When the reaction Ga(CH3)3(g) → Ga(CH3)2* + CH3* (dissociative adsorption; Ga(CH3)2 goes to the P atom and CH3 to the Ga atom) at two bonded surface atoms (bare Ga and bare P) on bare In0.5Ga0.5P(110) (surface cell area 1.36 nm²) is calculated with r2SCAN+rVV10 (remark: this method missed its lab check on barriers; a lower path may exist; no saddle was found; one random arrangement of the alloy), the activation barrier from the start of the path is 0.00 eV. We ran rev-vdW-DF2//r2SCAN+rVV10 on the reaction N-H* + WF6 → N-WF5* + HF (first ligand exchange) on AlN(10-10) surface with every top-layer Al capped by one NH2 and every top-layer N capped by one H (surface cell area 0.93 nm²) (remark: r2SCAN+rVV10 missed its lab check on barriers; other bonds change too) and found that its Ea from the adsorbed state is 0.80 eV, its apparent barrier referenced to separated reactants is -0.31 eV, its reverse barrier from the adsorbed products is 1.00 eV and its Ea,overall incl. desorption (largest energy increase from any state to a later one) is 0.80 eV. When the reaction C6H4N3* + H* → benzotriazole at a full inhibitor layer of benzotriazole (bound by benzotriazole + OH* → C6H4N3* + H2O; 2.1 per nm²) on amorphous SiO2 with 4.1 OH per nm² (1.45 nm² cell) is calculated with r2SCAN+rVV10 (remark: this method missed its lab check on layers' densities and losses; one patch of a glass that a learned potential made; the saddle covers only part of the step; the slab has a lower form), the activation energy is 1.81 eV. When the etch step (*N)2(*NH)SiF + HF(g) + HF(g) → (*N)2SiF2···*NH2 + HF(g) (HF adding across the Si-N back bond (to *NH), with a second HF as the proton's relay) on β-Si3N4(0001) with 6.0 OH and 6.0 NH per nm² (1.50 nm² cell) is calculated with rev-vdW-DF2//r2SCAN+rVV10 (remark: r2SCAN+rVV10 missed its lab check on barriers; a higher saddle may lie on the way; the surface is metastable, as it has a lower form), the Ea (from the adsorbed state) is 0.70 eV, the ΔE‡ measured from the separated reactants is -0.31 eV, the energy barrier for the reverse reaction, starting from an intermediate is 0.22 eV and the effective activation energy Ea,eff (largest rise from any state to any subsequent state, desorption included) is 1.31 eV. We ran RPBE//r2SCAN+rVV10 on the reaction H* + H* → H2(g) (recombinative desorption; both atoms leave one Ge atom) with both atoms from the first of two neighbouring top atoms that aren't dimerised (GeH-H and GeH-H) on H-covered Si(001)-2×1, with its top layer of Ge (2.36 nm² cell) (remark: r2SCAN+rVV10 missed its lab check on barriers) and found that its activation barrier is 1.59 eV and its reverse barrier from the adsorbed products is 0.64 eV. When the reaction [C4H9S]* + Mo(PhEt)2 → [C4H9S]Mo(PhEt)* + PhEt (Mo(PhEt)2 = bis(ethylbenzene)molybdenum) at a full inhibitor layer of butanethiol (bound by BuSH → C4H9S* + ½ H2; 5.9 per nm²) on bare molybdenum(110) (1.54 nm² surface unit cell) is calculated with optB88-vdW//r2SCAN+rVV10 (remark: not checked against measurements; from a constrained structure, not a true saddle; its electronic state is in doubt), the activation barrier relative to the adsorbed state is 8.16 eV. We ran HSE06-D3(BJ)//r2SCAN+rVV10 on the reaction O-H* + Mo(NtBu)2(NMe2)2 → O-Mo(NtBu)(NHtBu)(NMe2)2* (Mo(NtBu)2(NMe2)2 = bis(tert-butylimido)bis(dimethylamido)molybdenum) on a-MoO3 with 4.1 OH/nm² (Mo native oxide model) (1.46 nm² surface unit cell) (remark: r2SCAN+rVV10 missed its lab check on barriers; a lower path may exist; an electron probably moves on adsorption; one patch of a glass that a learned potential made; the adsorbed molecule is an ion) and found that its activation barrier relative to the adsorbed state is 0.52 eV. When the reaction Hf-O + NH3 → Hf-NH2 + H-O of one molecule with one Hf-O bond in amorphous HfO2 network (for the bond with the lowest-energy transition state found) is calculated with r2SCAN+rVV10 (remark: barely checked against measurements; a learned potential made the glass; probably about 0.2 eV too low, to judge by coupled cluster on molecules; the search is unsure in glasses with a metal; the attacked bond doesn't fully break; includes the molecule's move from another atom, where it may react more easily), the energy barrier relative to the most stable pre-reaction complex at the bond is 0.71 eV. We ran r2SCAN+rVV10 on the reaction Si-H* + RuO4 → Si-(RuO4·H)* on Si(100)-(2×1) with H-Si-Si-H surface dimers (one H per dimer atom) (1.18 nm² surface unit cell) (remark: this method missed its lab check on barriers; a lower path may exist; a lower, reacted state exists; an electron probably moves on adsorption) and found that its activation barrier relative to the adsorbed state is 0.12 eV. We ran r2SCAN+rVV10 on the reaction SiH2(g) → SiH2* (addition to dangling bonds; the Si atom bridges the two sites) at two bonded surface atoms (bare Si and bare C) on otherwise H-covered 4H-SiC(11-20) (1.07 nm² cell) (remark: this method missed its lab check on barriers; no saddle was found) and found that its activation barrier from the start of the path is 0.00 eV. We ran RPBE//r2SCAN+rVV10 on the reaction Hf(NEtMe)4 → Hf(NEtMe)3* + NEtMe* (Hf(NEtMe)4 = tetrakis(ethylmethylamido)hafnium) on bare W(110) (1.13 nm² cell) (remark: r2SCAN+rVV10 missed its lab check on barriers; crowded by its periodic images) and found that its activation barrier relative to the adsorbed state is 0.53 eV and its transition-state energy referenced to the reactants at infinite separation is 0.97 eV. We ran rev-vdW-DF2//r2SCAN+rVV10 on the reaction Ge2H6 → Ge2H5* + H* (with the H going to the surface's N or O, opening one of the surface's Si-N bonds) on a-Si2N2O with mixed termination (1.7 NH2 + 3.4 OH + 3.4 NH per nm²) (1.18 nm² surface unit cell) (remark: r2SCAN+rVV10 missed its lab check on barriers; an unconfirmed saddle; its edge-sharing tetrahedra may be unusually reactive; one patch of a glass that a learned potential made; the saddle may be that of another motion; the slab has a lower form) and found that its activation barrier relative to the adsorbed state is 1.52 eV and its transition-state energy referenced to the reactants at infinite separation is 1.12 eV.